Formula & Space group & System & Method & Remark & Result \\
\hline
amorphous In-Ga-O with In:Ga = 1:1 & - & Ga atom (bonded to 4 O; 3.07 Å from the defect) at interstitial H (charge +1; as a hydroxyl; nearest metals Ga at 2.4 Å, Ga at 2.5 Å, In at 2.5 Å, In at 2.6 Å and Ga at 3.1 Å) & DFT (r2SCAN) & not checked against measurements; a learned potential made the glass; without the cell's charged background, about 0.2 eV higher per unit of positive charge; with the core hole its sign may differ & Ga 1s binding energy shift without final-state effects, relative to the Ga average in the defect-free film 0.03 eV; initial-state chemical shift of the Ga 1s XPS binding energy from the same atom's defect-free value 0.15 eV \\
Nb(110) with 3.3 F/nm² on the terrace & - & etch step *NbOF2 + *F → NbOF3(g) (the Nb is an adatom, and takes F from the terrace), surface area of 1.23 nm² per cell & RPBE//r2SCAN+rVV10 & not checked against measurements; its electronic state is in doubt & reaction energy to the separated products 1.79 eV; energy change of the surface reaction up to the adsorbed products, without desorption 0.27 eV; ΔE$_{des}$ of the gaseous product 1.52 eV; reaction energy to the adsorbed product in its most stable configuration found 0.09 eV \\
α-Al2O3 & R-3c & Cu on Al's site, charge -1, spin 1/2, about C1 symmetry, nucleus: O with 4 Al at 1.84 to 2.01 Å, 4.18 Å from the atom with the most spin & hybrid DFT (HSE06) & - & ¹⁷O hyperfine coupling (A$_{xx}$ + A$_{yy}$ + A$_{zz}$)/3 -2.37 MHz; anisotropic ¹⁷O hyperfine coupling constant b (A∥ = a + 2b) -0.67 MHz; ¹⁷O C$_{Q}$ 2.33 MHz; EFG asymmetry parameter η 0.62; spin density integrated over the atom's Voronoi cell 0.003 electrons; local p-channel spin population (PAW-sphere projection) 0.003 electrons \\
rearranged bare β-Si$_{3}$N$_{4}$(0001) after 3-for-1 replacement of nitrogen by fluorine (4.0 N replaced per nm²) & - & surface area of 1.50 nm² per cell & r2SCAN+rVV10 & a rebuilt layer, which a real surface needn't reach & broken backbonds per supercell 3 \\